Computed values

crystal & space group & system & theory & remark & result \\
\hline
Tl$_{3}$Cu$_{3}$Ta$_{2}$S$_{8}$ (thallium copper tantalum sulfide) & C2 & nitrogen at the sulfur position, site 4c at 0.17 1.0 0.93 & r2SCAN+rVV10 with HSE06 band edges & further charges may be stable & unpaired electrons (charge 0) 1; unpaired electrons (charge -1) 0.00 \\
Pb(OH)I & Pnma & iodine monovacancy & r2SCAN with HSE06 band edges & - & unpaired electrons (charge +1) 0.00; unpaired electrons (charge 0) 1; unpaired electrons (charge -1) 0.00 \\
Sr$_{4}$Hf$_{3}$SnO$_{12}$ (strontium hafnium tin oxide) & P$\bar{1}$ & hafnium monovacancy, site 1b at 0 0 0.5 & r2SCAN with HSE06 band edges & - & unpaired electrons (charge -3) 1; unpaired electrons (charge -4) 0.00 \\
CdIn$_{4}$As$_{4}$S & R3m & indium monovacancy, site 3a at 0 0 0.4 & r2SCAN+rVV10 with HSE06 band edges & further charges may be stable & unpaired electrons (charge -2) 1 \\